Computed values

compound, space group, case, functional, remark, result
NiCl2(10-14) with one added NiCl2 unit, -, "added Ni atom (originally bonded to 4 Cl), 1.44 nm² cell", r2SCAN+rVV10, -, atomic charge of Ni from Bader analysis 1.09 e; shortest bond length between the Ni atom and the surface 2.24 Å
ordered Ga0.125Al0.875N, "Cm, monoclinic", "Ni replacing Ga, alloy with ordered site occupancies", r2SCAN meta-GGA, -, QTAIM charge of the Ni atom with the defect in the +2 charge state 1.20 e; QTAIM charge of the Ni atom with the defect in the +1 charge state 1.20 e; QTAIM charge of the Ni atom with the defect in the 0 charge state 1.19 e; QTAIM charge of the Ni atom with the defect in the -1 charge state 1.01 e; QTAIM charge of the Ni atom with the defect in the -2 charge state 0.55 e
tungstenite (WS2), "P63/mmc, hexagonal", interstitial Ni atom, r2SCAN+rVV10, -, QTAIM charge of the Ni atom with the defect in the +1 charge state 0.48 e; QTAIM charge of the Ni atom with the defect in the 0 charge state 0.39 e
4H-SiC, -, "Ni replacing C, Wyckoff 2a site, 4-fold coordinated by Si, mean neighbour distance 1.89 Å", r2SCAN meta-GGA, -, QTAIM charge of the Ni atom with the defect in the +2 charge state -0.84 e; QTAIM charge of the Ni atom with the defect in the +1 charge state -1.59 e
B1 MgO, -, interstitial Ni atom, r2SCAN meta-GGA, -, QTAIM charge of the Ni atom with the defect in the +3 charge state 1.08 e; QTAIM charge of the Ni atom with the defect in the +2 charge state 0.85 e; QTAIM charge of the Ni atom with the defect in the +1 charge state 0.37 e; QTAIM charge of the Ni atom with the defect in the 0 charge state -0.24 e
Ni on Mo's site in free-standing monolayer 2H-MoS2, -, -, HSE06 hybrid DFT, "such sites, shapes and spins missed their lab check", "q_Bader(Ni), charge state -1 0.77 e; distance from Ni to the nearest S atom, charge state q = -2 2.36 Å; q_Bader(Ni), charge state -2 0.79 e"
clean (100) surface of NiO, -, "top Ni atom (originally bonded to 5 O) carrying 1 HCOO (the surface has 1 H on its O atoms), 1.38 nm² surface cell", r2SCAN+rVV10, -, atomic charge of Ni from Bader analysis 1.28 e; net Bader charge of all ligands -0.73 e; outward relaxation of the Ni atom 0.12 Å; shortest bond length between the Ni atom and the surface 2.03 Å; remaining back-bond count of the Ni atom to the surface 4
NiF2(110), -, "top Ni atom (originally bonded to 5 F) carrying 2 acac (the surface has 2 F fewer), 1.20 nm² surface cell", r2SCAN+rVV10, crowded by its periodic images, atomic charge of Ni from Bader analysis 1.44 e; net Bader charge of all ligands -1.24 e; outward relaxation of the Ni atom 0.21 Å; shortest bond length between the Ni atom and the surface 1.99 Å; remaining back-bond count of the Ni atom to the surface 4
hexagonal La2O3, -, interstitial Ni atom, r2SCAN meta-GGA, -, QTAIM charge of the Ni atom with the defect in the +4 charge state 1.36 e; QTAIM charge of the Ni atom with the defect in the +3 charge state 1.16 e; QTAIM charge of the Ni atom with the defect in the +2 charge state 1.08 e; QTAIM charge of the Ni atom with the defect in the +1 charge state 0.65 e; QTAIM charge of the Ni atom with the defect in the 0 charge state 0.14 e; QTAIM charge of the Ni atom with the defect in the -2 charge state -0.46 e